PBEsol (partly with r2SCAN force constants) + T-matrix and Boltzmann transport gives B_In in bixbyite indium oxide (In site with C2 symmetry, +2 charge state, B off-center, free-carrier scattering neglected, defect concentration 1×10²⁰ cm⁻³) (remark: the same calculation in r2SCAN missed its lab check on dopants that give free carriers; the defect's scattering is probably a little low) a mean phonon scattering rate at 0.5 THz due solely to defect-induced IFC changes of 0.15 ns⁻¹, a mean phonon scattering rate at 1 THz due solely to defect-induced IFC changes of 2.8 ns⁻¹, a mean phonon scattering rate at 1.5 THz due solely to defect-induced IFC changes of 20 ns⁻¹, a mean phonon scattering rate at 2 THz due solely to defect-induced IFC changes of 82 ns⁻¹, a mean phonon scattering rate at 3 THz due solely to defect-induced IFC changes of 130 ns⁻¹ and a mean phonon scattering rate at 4 THz due solely to defect-induced IFC changes of 120 ns⁻¹.

r2SCAN+rVV10 gives the band of the O-H stretch of hydrogen-bonded OH bonded to Si (mixed with the antisymmetric C-H stretch of CH3 bonded to N; C-H stretch of CH3 bonded to N; the lower in wavenumber of 2 such; one mode per cell) at the reacting site after the step O-H* + Mo(NMe2)4 → O-Mo(NMe2)3* + HNMe2 on α-cristobalite SiO2(101) with 4.9 single silanols per nm² (1.6 nm² cell) (remark: such values missed their lab check in r2SCAN+rVV10; the product may have lower forms; rough for a hydrogen-bonded group) a 0→1 transition wavenumber (Morse oscillator estimate) of 2757 cm^-1.

PBEsol on HSE06 geometries gives an O vacancy (charge +2; 2.6 Å into the amorphous In2O3 from the interface; nearest its centre are O at 2.0 Å, In at 2.1 Å and O at 2.3 Å) in a stack of amorphous HfO2 film on amorphous In2O3 (remark: atoms' shifts narrowly missed their lab check; one small model of the interface; includes a wider rearrangement of the stack) an initial-state contribution to the defect-induced O 1s binding-energy shift of an atom 3.7 Å from the defect's center of 0.26 eV, an initial-state contribution to the defect-induced In 3d binding-energy shift of an atom 3.7 Å from the defect's center of 0.28 eV, a defect-induced O 1s BE shift without final-state effects (one atom 3.8 Å from the defect center, lower signed value of the 2 site types there) of 0.51 eV and an initial-state contribution to the defect-induced O 1s binding-energy shift ΔEB of an individual atom 3.8 Å from the defect center (algebraically higher of 2 distinct shifts at that distance) of 0.97 eV.

r2SCAN+rVV10 on rev-vdW-DF2 geometries gives an ordered monolayer of the silanetriol C12H12O3Si (O-H* + R-Si(OH)3 → O-Si(OH)2R* + H2O, R = biphenyl-4-yl) on OH-saturated 4H-SiC(0001), each outermost Si carrying one OH (4.07 molecules/nm², 2 per cell) (remark: not checked against measurements; on the hexagonally stacked one of this polytype's two terraces; the silanes aren't cross-linked) a per-molecule reaction energy ΔEr (from the uncoated surface and gaseous reactant, ΔEr < 0 favorable) of -0.82 eV.

optB88-vdW//rev-vdW-DF2 predicts that the reaction Ru(EtCp)2(g) + AlH3(N(CH3)3)(g) → RuAl(s) + 3/2 CH3CCH(g) + 23/4 C2H4(g) + HCN(g) (remark: this method missed its lab check, putting depositions too far uphill) has an E_elec(products) − E_elec(reactants) of 5.77 eV, a Gibbs reaction energy at 200 °C, all gases at 1 bar each of 0.25 eV, a Gibbs reaction energy at 300 °C, all gases at 1 bar each of -0.82 eV and a Gibbs reaction energy at 400 °C, all gases at 1 bar each of -1.88 eV.

LAK on r2SCAN geometries gives an In atom (bonded to 6 O at 2.09 to 2.24 Å) in amorphous 2:1:3 indium-gallium-zinc oxide (pristine, quenched model 4) (remark: such values missed their lab check, which had only other elements; a learned potential made the glass) a C_Q (e²qQ/h) of ¹¹⁵In of -150 MHz.

r2SCAN+rVV10 on rescaled rev-vdW-DF2 geometries gives B migration at Rh(100) (toward the bulk) (1.7 B nm⁻², initial state: lowest-energy site ≤ 2.15 Å deep, final state: lowest-energy site 2.15–4.3 Å deep) (remark: not checked against measurements) an energy barrier for the entire pathway, neglecting zero-point vibrational energy of 1.91 eV.

DD-r2SCAN gives the Cl_O-Ca_Ga associate in beta-gallium oxide (minimum-energy configuration at every charge state) (remark: not checked against measurements) a relaxation volume in charge state +2 with the Fermi level at the valence band maximum of 19.6 Å3 and a relaxation volume at charge +2, Fermi level at the bottom of the conduction band of 34.0 Å3.